Computed values

vdW-DF-C09 gives HP1-SiS2 (P21/c) a direction-averaged hole mass mh (harmonic mean) of 1.337 m_e. DFT-PBEsol gives monoclinic Al4Cu2Co (C2/m) a DOS near EF (about ±0.2 eV) of 0.505 states/eV per atom. DFT-PBEsol predicts that Heusler GaMnCo2 (under biaxial strain of +3.6% in the (001) plane) has a net magnetization of 1.03 μB per atom. Experiment gives unstrained GaMnCo2 (L21, Fm-3m) a saturation moment per atom of 1.01 μB (spontaneous magnetisation at 4.2 or 5 K). DFT-PBEsol gives NaGaCl3Br (Cm) (Cm order with 44% unlike pairs) (remark: doubtful) a direction-averaged hole mass mh (harmonic mean) of 1.986 m_e. DFT-r2SCAN predicts that rhombohedral Ti4N3 (R-3m) has an enthalpy of formation of -1.78 eV/atom. mTASK gives Mg2SnSiAs4 (I-4) (+1% biaxial strain in the (100) plane) a median ħω of optical transitions of 5.396 eV. HSE06+D3 gives monoclinic CuNCO (P21/m) (under biaxial strain of +1.5% in the (001) plane) a largest O–ligand distance in the first coordination shell of 1.179 Å and a strain perpendicular to the (001) plane of -1.469 %. DFT-PBEsol predicts that fergusonite YNbO4 (C2/c) has an average Y-site bond length (8 nearest neighbors) of 2.342 Å.